First-principles data

* AsMnS$_4$ (C2/m), ultrathin sheet, 1 layer: LDA magnetization M 0.33 μB/atom
* Co$_2$ErSi$_2$ (I4/mmm): TM magnetization M 0.53 μB/atom
* Fe12Pd3Pt (Im-3m): r²SCAN magnetization M 2.31 μB/atom
* CoFe$_4$Mn$_2$(11$\bar{2}$0) slab (R3m), 4.9 Å film: GGA-PBEsol (remark: doubtful) magnetization M 1.58 μB/atom
* LaMn3Ge2 (P63/mmc), (10-10) surface, 10.5 Å film: HSE magnetization M 1.89 μB/atom
* HfMnSb$_2$(10$\bar{1}$0) slab (P$\bar{3}$m1), 3.4 Å film: r²SCAN magnetization M 0.73 μB/atom
* Fe$_7$Si (I4/mmm): PBEsol+SOC magnetization M 1.70 μB/atom
* TaTi2O6 (P-31m), (11-20) surface, 5.0 Å film: GGA-PBEsol magnetization M 0.11 μB/atom
* Al$_2$OTi$_6$, (0001)-oriented slab, about 9 Å thick (on the ordered crystal's own axes), with Zr for the outermost Ti: r²SCAN magnetization M 0.27 μB/atom
* Fe$_6$Ni$_2$PdPt (P4mm): BEEF-vdW magnetization M 1.86 μB/atom
* Co5NiGa6 (Cmmm): SOGGA magnetization M 0.14 μB/atom
* O$_4$TiV (C2/m): MVS magnetization M 0.17 μB/atom